Formula  Space group  Case  Method  Vacuum work function [eV]  lab value
Mn3N  P6322  (11-22) surface  r2SCAN meta-GGA  3.67  -
V2Cr2C3  Cmcm, orthorhombic  (023) surface plane  r2SCAN meta-GGA  4.06  -
TaB  Cmcm  (111) surface  GGA-PBEsol  4.39  TaB (Cmcm): work function 2.89 eV
SrAu3Ga4  P4/mmm, tetragonal  (111) surface plane  r2SCAN meta-GGA  4.00  -
EuPdHg2  Cmcm, orthorhombic  (010) surface plane  r²SCAN+rVV10  3.09  -
TbRh2Ge2  I4/mmm, tetragonal  (103) surface plane  r2SCAN meta-GGA  4.34  -
GdFeAl4  Pmma, orthorhombic  (211) surface plane  r2SCAN meta-GGA  4.11  -
MnVTe3  P-31c, trigonal  (0001) surface plane  r2SCAN meta-GGA  4.55  -
β-WB  Cmcm, orthorhombic  (010) surface plane  r2SCAN meta-GGA  4.56  -
FeRh3Al4  P4/mmm, tetragonal  (110) surface plane  r2SCAN meta-GGA  4.84  -
TmNiSn  Pnma, orthorhombic  (201) surface plane, without spin polarization  r2SCAN meta-GGA  3.71  -
V8Ga  R-3, rhombohedral  (12-32) surface plane  r2SCAN meta-GGA  3.67  -
Mn3Al  I4/mmm  (100) surface  r2SCAN meta-GGA  4.46  -
TiBe  Pm-3m  (211) surface  GGA-PBEsol  3.81  -
Co3Si  P63/mmc  (0001) surface  r2SCAN meta-GGA  4.95  -
o-Fe3B  -  (111) surface plane  r2SCAN meta-GGA  4.03  -